Computed values

Na5As2H [Cmc21, orthorhombic] by HSE06 -> computed bandgap 1.0 eV
BaAg2S2 [P-3m1, trigonal] by HSE06 -> computed bandgap 2.0 eV